Formula	Space group	Method	E_f [eV/atom]
BiCrO3	C2/c, #15	PBE	-1.54